Calculated properties

- GaN(0001) covered with ¾ Cl per top-layer Ga, one impact of a neutral 5 eV H atom, perpendicular incidence, aimed 0.1 Å off the highest Ga atom, path 1.78 Å from Cl (1.8 Å above the top) and 1.85 Å from Cl (1.8 Å above the top), substrate at 0 K, depths from the host's highest atom, positive downward, negative above: r2SCAN molecular dynamics (remark: one trajectory, not a mean) shortest projectile–atom distance in the 11.8 fs snapshot 1.06 angstrom, shortest projectile–atom distance in the 14.4 fs snapshot 1.71 angstrom, shortest projectile–atom distance in the 18.7 fs snapshot 2.12 angstrom, shortest projectile–atom distance in the 20.9 fs snapshot 2.16 angstrom, shortest projectile–atom distance in the 23 fs snapshot 2.39 angstrom, shortest projectile–atom distance in the 27.2 fs snapshot 3.19 angstrom
- AlN(0001), with NH2 on three in four of the top Al atoms and NH3 on the rest, one impact of a neutral 50 eV Ar atom, incident along the normal, on a line that passes 0.88 Å from H 0.5 Å above the top and 0.77 Å from H 0.3 Å above the top, slab at 0 K, depths below the host's highest atom, negative above it: r2SCAN molecular dynamics (remark: one trajectory, not a mean) shortest projectile–atom distance in the 27.8 fs snapshot 1.56 angstrom, shortest projectile–atom distance in the 38 fs snapshot 2.22 angstrom, shortest projectile–atom distance in the 64.9 fs snapshot 2.07 angstrom, shortest projectile–atom distance in the 136.7 fs snapshot 2.06 angstrom, shortest projectile–atom distance in the 182.7 fs snapshot 2.56 angstrom, shortest projectile–atom distance in the 210.2 fs snapshot 3.26 angstrom
- α-cristobalite SiO2 (101) with 4.9 Q3 silanols/nm², after 2.5 HF/nm² was added, one impact of a neutral 25 eV Ar atom, perpendicular impact on a slab at 0 K, lateral offsets of 1.30 Å from O lying 1.1 Å below the uppermost host atom and 0.26 Å from Si lying 2.1 Å below it, depth negative above that atom: r2SCAN molecular dynamics (remark: one trajectory, not a mean) shortest projectile–atom distance in the 1.2 fs snapshot 3.35 angstrom, shortest projectile–atom distance in the 7.1 fs snapshot 2.93 angstrom, shortest projectile–atom distance in the 13 fs snapshot 2.62 angstrom, shortest projectile–atom distance in the 18.9 fs snapshot 2.47 angstrom, shortest projectile–atom distance in the 24.9 fs snapshot 2.37 angstrom, shortest projectile–atom distance in the 30.9 fs snapshot 1.92 angstrom
- β-Si3N4(0001), bare and reconstructed, one impact of a neutral 25 eV Ar atom, perpendicular incidence, aimed at a spot 0.1 Å from the uppermost Si, trajectory missing an Si 0.6 Å below the top by 0.10 Å and an N at the top by 1.66 Å, substrate temperature 0 K, depths below the highest host atom, negative above it: r2SCAN molecular dynamics (remark: one trajectory, not a mean) shortest projectile–atom distance in the 1.2 fs snapshot 3.58 angstrom, shortest projectile–atom distance in the 7.1 fs snapshot 3.02 angstrom, shortest projectile–atom distance in the 13 fs snapshot 2.49 angstrom, shortest projectile–atom distance in the 19.2 fs snapshot 1.85 angstrom, shortest projectile–atom distance in the 25.2 fs snapshot 1.49 angstrom, shortest projectile–atom distance in the 31.8 fs snapshot 1.82 angstrom